DFT results

Within hybrid DFT (HSE06), a (11-20)-oriented AgBa2LiP2 surface (P-6m2) (6.7 Å film) is found to have an average nearest-neighbor distance of 2.627 angstrom, a film thickness measured between the outermost atomic centers of 6.793 angstrom and a closest atom–atom distance of 2.231 angstrom.
Within DFT (PBEsol), a (11-20)-oriented CoFe5 surface (P-3m1) (5.9 Å film) is found to have an average nearest-neighbor distance of 2.403 angstrom, a film thickness measured between the outermost atomic centers of 3.996 angstrom and a closest atom–atom distance of 2.364 angstrom.
Within DFT (r2SCAN), a (11-20)-oriented Rh4YMgSb2 surface (R-3m) (4.4 Å film) is found to have an average nearest-neighbor distance of 2.616 angstrom, a film thickness measured between the outermost atomic centers of 2.785 angstrom and a closest atom–atom distance of 2.572 angstrom.
Within DFT (r2SCAN), a (10-10)-oriented Al6IrSi2 surface (P-62m) (17.3 Å film) is found to have an average nearest-neighbor distance of 2.506 angstrom, a film thickness measured between the outermost atomic centers of 15.60 angstrom and a closest atom–atom distance of 2.424 angstrom.
Within DFT (PBEsol), a (100) film of ScNiSn (about 10 Å thick, with Si for the outermost Sn) is found to have an average nearest-neighbor distance of 2.512 angstrom, a separation of the outermost nuclei along the surface normal of 8.569 angstrom and a substituent–host nearest-neighbor distance in the film of 2.290 angstrom.
a (110)-oriented ZnAuPd2 surface (Fm-3m) (4.4 Å film) was studied in DFT (r2SCAN), where its average nearest-neighbor distance equals 2.613 angstrom, its film thickness measured between the outermost atomic centers equals 2.686 angstrom and its closest atom–atom distance equals 2.573 angstrom.
The (10-10) surface of Hf3RhCo2Al3 (P-62m) (11.9 Å film) was studied in DFT (r2SCAN), where its average nearest-neighbor distance equals 2.522 angstrom, its film thickness measured between the outermost atomic centers equals 10.52 angstrom and its closest atom–atom distance equals 2.463 angstrom.
A (0001) film of Zn3Ag3Mg (about 9 Å thick (on the ordered crystal's own axes), with Cu for the outermost Ag) was studied in DFT (PBEsol), where its average nearest-neighbor distance equals 2.609 angstrom, its separation of the outermost nuclei along the surface normal equals 7.018 angstrom and its substituent–host nearest-neighbor distance in the film equals 2.540 angstrom.
Within hybrid DFT (HSE06), a (010)-oriented ordered Cd0.25Zn0.75S0.75Te0.25 surface (Cm) (7.9 Å film) is found to have an average nearest-neighbor distance of 2.362 angstrom, a film thickness measured between the outermost atomic centers of 7.375 angstrom and a closest atom–atom distance of 2.271 angstrom.
Within DFT (PBEsol), a (001) film of RuInO4 (about 8 Å thick (on the ordered crystal's own axes), with S for the outermost O) is found to have an average nearest-neighbor distance of 1.979 angstrom, a separation of the outermost nuclei along the surface normal of 7.974 angstrom and a substituent–host nearest-neighbor distance in the film of 2.184 angstrom.
Within DFT (r2SCAN), a (100)-oriented FeNb2Ta3 surface (Cmmm) (9.0 Å film) is found to have an average nearest-neighbor distance of 2.719 angstrom, a film thickness measured between the outermost atomic centers of 6.889 angstrom and a closest atom–atom distance of 2.562 angstrom.
The (001) surface of Ti2MoGe2Si4 (C222) (13.1 Å film) was studied in DFT (r2SCAN), where its average nearest-neighbor distance equals 2.552 angstrom, its film thickness measured between the outermost atomic centers equals 11.04 angstrom and its closest atom–atom distance equals 2.499 angstrom.
a (010)-oriented ZnCd2S2Te surface (Cm) (8.3 Å film) was studied in hybrid DFT (HSE06), where its average nearest-neighbor distance equals 2.430 angstrom, its film thickness measured between the outermost atomic centers equals 7.196 angstrom and its closest atom–atom distance equals 2.274 angstrom.
Within rVV10, a sheet of NbFeS5 (P21/m) (2 layers) is found to have an average nearest-neighbor distance of 2.266 angstrom, a separation of the outermost nuclei along the surface normal of 15.45 angstrom and an average layer spacing d_avg of 8.038 angstrom.
Within DFT (r2SCAN), a (101)-oriented Cu3Zr4 surface (I4/mmm) (12.7 Å film) is found to have an average nearest-neighbor distance of 2.699 angstrom, a film thickness measured between the outermost atomic centers of 12.00 angstrom and a closest atom–atom distance of 2.530 angstrom.
A (100) film of ZnCu2Au (about 8 Å thick, with Pd for the outermost Au) was studied in DFT (PBEsol), where its average nearest-neighbor distance equals 2.563 angstrom, its separation of the outermost nuclei along the surface normal equals 5.525 angstrom and its substituent–host nearest-neighbor distance in the film equals 2.580 angstrom.
a (010)-oriented IrSb2 surface (P2_1/c) (9.8 Å film) was studied in DFT (r2SCAN), where its average nearest-neighbor distance equals 2.583 angstrom, its film thickness measured between the outermost atomic centers equals 8.685 angstrom and its closest atom–atom distance equals 2.499 angstrom.
Within DFT (r2SCAN), a (100)-oriented NiPdSrSb2 surface (P4/nmm) (9.0 Å film) is found to have an average nearest-neighbor distance of 2.659 angstrom, a film thickness measured between the outermost atomic centers of 7.236 angstrom and a closest atom–atom distance of 2.457 angstrom.
Within DFT (PBEsol), a (101) film of PdAuAl4 (about 14 Å thick ({111} on the underlying cubic axes), with Ga for the outermost Al) is found to have an average nearest-neighbor distance of 2.534 angstrom, a separation of the outermost nuclei along the surface normal of 11.74 angstrom and a substituent–host nearest-neighbor distance in the film of 2.503 angstrom.
A (110) film of Ti2CO (about 8 Å thick, with Ni for the outermost Ti) was studied in DFT (PBEsol), where its average nearest-neighbor distance equals 1.890 angstrom, its separation of the outermost nuclei along the surface normal equals 6.268 angstrom and its substituent–host nearest-neighbor distance in the film equals 1.766 angstrom.
Within DFT (r2SCAN), the (111) surface of WMo (Fd-3m) (3.6 Å film) is found to have an average nearest-neighbor distance of 2.483 angstrom, a film thickness measured between the outermost atomic centers of 2.310 angstrom and a closest atom–atom distance of 2.310 angstrom.
Within DFT (PBEsol), a (11-20) slab of barium nickel trioxide (BaNiO3) (P6_3mc) (8.4 Å film) is found to have an average nearest-neighbor distance of 2.002 angstrom, a film thickness measured between the outermost atomic centers of 7.901 angstrom and a closest atom–atom distance of 1.816 angstrom.
The (110) surface of CaCoTeO5 (C2/c) (10.1 Å film) was studied in hybrid DFT (HSE06), where its average nearest-neighbor distance equals 1.942 angstrom, its film thickness measured between the outermost atomic centers equals 8.564 angstrom and its closest atom–atom distance equals 1.832 angstrom.
Within DFT (PBEsol), the (101) surface of Zr3Mn2Zn (P4/mmm) (9.1 Å film) is found to have an average nearest-neighbor distance of 2.679 angstrom, a film thickness measured between the outermost atomic centers of 8.282 angstrom and a closest atom–atom distance of 2.497 angstrom.
Within DFT (r2SCAN), the (100) surface of TaW5Mo (Fmm2) (7.9 Å film) is found to have an average nearest-neighbor distance of 2.576 angstrom, a film thickness measured between the outermost atomic centers of 6.361 angstrom and a closest atom–atom distance of 2.475 angstrom.
a (010)-oriented RuUB4 surface (Cmmm) (14.0 Å film) was studied in DFT (r2SCAN), where its average nearest-neighbor distance equals 1.982 angstrom, its film thickness measured between the outermost atomic centers equals 12.86 angstrom and its closest atom–atom distance equals 1.730 angstrom.
Within DFT (PBEsol), a (110) film of ZnIr4Fe (about 8 Å thick, with Mn for the outermost Fe) is found to have an average nearest-neighbor distance of 2.584 angstrom, a separation of the outermost nuclei along the surface normal of 6.130 angstrom and a substituent–host nearest-neighbor distance in the film of 2.592 angstrom.
Within r2SCAN+D3(BJ), a sheet of InAlTe3 (R3m) (1 layer) is found to have an average nearest-neighbor distance of 2.823 angstrom, a separation of the outermost nuclei along the surface normal of 6.803 angstrom and a lattice parameter a of 4.093 angstrom.
Within DFT (PBEsol), a (100) film of Mo2Y2Ge2C (about 9 Å thick (on the ordered crystal's own axes), with Nb for the outermost Mo) is found to have an average nearest-neighbor distance of 2.304 angstrom, a separation of the outermost nuclei along the surface normal of 8.254 angstrom and a substituent–host nearest-neighbor distance in the film of 1.928 angstrom.
a (100)-oriented Co2LaSiP surface (I4mm) (3.9 Å film) was studied in DFT (PBEsol), where its average nearest-neighbor distance equals 2.244 angstrom, its film thickness measured between the outermost atomic centers equals 2.805 angstrom and its closest atom–atom distance equals 2.152 angstrom.
Within hybrid DFT (HSE06), the (010) surface of Li2Ba2ZrS5 (C2/m) (8.0 Å film) is found to have an average nearest-neighbor distance of 2.474 angstrom, a film thickness measured between the outermost atomic centers of 6.987 angstrom and a closest atom–atom distance of 2.251 angstrom.
A sheet of ordered Hf0.5Ti0.5Se1.75Te0.25 (Pm) (1 layer) was studied in r2SCAN+D3(BJ), where its average nearest-neighbor distance equals 2.603 angstrom, its separation of the outermost nuclei along the surface normal equals 3.458 angstrom, its lattice parameter a equals 3.674 angstrom and its lattice parameter b equals 12.78 angstrom.